Calculated properties

1. AgMg2GaSe4 [I-42m], (110) surface, ending in Se over 2 Mg, from the bulk band edges: r2SCAN+rVV10 electron affinity 4.1 eV
2. YCo2Si (100) [Cmcm, orthorhombic], terminated by YCo2Si over YCo2Si: r²SCAN work function 3.8 eV
3. NaHoSe2 (0001) [R-3m, rhombohedral], terminated by half a plane of Na over Se, from the bulk band edges: HSE (remark: 4f levels left out) electron affinity 0.9 eV
4. Sc4InN3 [P63/mmc]: r²SCAN nearest neighbours (Sc–N) 2.17 Å, nearest neighbours (Sc–In) 3.15 Å
5. cubic CaF2, complex formed by Na replacing Ca and O replacing F: HSE (remark: shallow levels aren't counted) highest stable charge 2 e, lowest stable charge -2 e
6. perovskite SmTiO3 (001), terminated by 2 O over O: r2SCAN+U (remark: 4f levels left out) empty surface states below conduction bottom 0.16 eV, tensile surface stress averaged over directions 2.1 N/m
7. Cu2BeSiTe4 [I-42m, tetragonal], N replacing Te, under the most favorable growth conditions for the defect: r2SCAN+rVV10 with HSE06 band edges formation energy with Fermi level at valence band top (charge 0) 3.22 eV, formation energy with Fermi level at valence band top (charge -1) 3.26 eV
8. CsCdBr3 [P6_3/mmc, hexagonal], Cs self-interstitial: r2SCAN+rVV10 with HSE06 band edges (remark: further charges may be stable) unpaired electrons (charge +1) 0.00, unpaired electrons (charge 0) 1
9. LiBeP [P4/nmm], V on Li's site: r2SCAN with HSE06 band edges zero phonon line (hole capture at charge 0) 1.14 eV, relaxation energy (hole capture at charge 0) 0.33 eV, mean phonon energy (hole capture at charge 0) 47 meV, lower bound on the Huang Rhys factor (hole capture at charge 0) 6.9, classical barrier to nonradiative capture (hole capture at charge 0) 0.50 eV, emission peak if radiative (hole capture at charge 0) 0.81 eV
10. tetragonal ZrO2, Cl replacing O, under the most favorable growth conditions for the defect: r2SCAN with HSE06 band edges (remark: further charges may be stable) formation energy with Fermi level at valence band top (charge +1) -1.57 eV, formation energy with Fermi level at valence band top (charge 0) 3.62 eV
11. CdInAsS [R3m], neutral Cd vacancy, Cd-rich: r2SCAN+rVV10 unrelaxed formation energy 3.39 eV, change of net moment 0.0 μB
12. Ag2Al2TeS3 (110) [C2, monoclinic], terminated by Ag over S, from the bulk band edges: HSE electron affinity 3.5 eV
13. MgxCu1−xWO4 (x = 0.375) [P2/c, monoclinic], statistically disordered mixed crystal: r²SCAN (remark: The cell didn't keep the structure that is given, since it was strained by 5%, so its values are those of a distorted form) mean sizes of spin moments in atomic spheres (Cu) 0.69 μB
14. Bi2AlSe2BrCl4 (101) [P-1, triclinic], terminated by half a plane of Br over Cl, from the bulk band edges: r2SCAN+rVV10 ionization potential 6.6 eV
15. VTe2 [R3m, rhombohedral]: HSE theoretical layer band gap 0.61 eV
16. Cu2InAlSeS3 (010) [P1, triclinic], terminated by Se over In, from the bulk band edges: HSE ionization potential 5.9 eV
17. Cu2ZnGeTe3S [Cm], N on S's site, in the growth that favours it most: r2SCAN+rVV10 with HSE06 band edges formation energy with Fermi level at valence band top (charge 0) 2.21 eV, formation energy with Fermi level at valence band top (charge -1) 2.26 eV
18. Bi3Mn2Sb3O14 (01-12) [R-3m, rhombohedral], terminated by half a plane of Bi2Sb2 over O, from the bulk band edges: r2SCAN+U ionization potential 4.1 eV
19. ordered In0.75Ga0.25Sb (110) [P-43m, cubic], terminated by Sb over 2 In, from the bulk band edges: r2SCAN+rVV10 ionization potential 4.7 eV
20. LuCuS2 [P3m1], (20-21) surface, ending in S over Lu, from the bulk band edges: HSE ionization potential 5.8 eV
21. SrRh2Ge2 [I4/mmm, tetragonal], dilute limit of Ni doping: r²SCAN (remark: it replaces Rh; with a chemical potential of -1.27 eV for the replaced atom) heat of solution from its element -0.13 eV
22. α-PbO2-type GeO2, F replacing O: r2SCAN with HSE06 band edges transition level above valence band (+1/0) 3.96 eV, transition level below conduction band (+1/0) 0.02 eV
23. ordered In0.75Ga0.25P (210) [P-43m, cubic], terminated by P over 2 In, from the bulk band edges: HSE electron affinity 3.7 eV
24. Sc3CS2 [Immm], (011) surface, ending in Sc over C and, on the other side, ending in S over Sc: r²SCAN mean surface energy 1.38 J/m², mean tensile surface stress averaged over directions 0.4 N/m